r²SCAN gives Pd2BiTe (space group P-6m2) a density of states at the Fermi energy including spin-orbit interaction of 0.50 per eV per atom.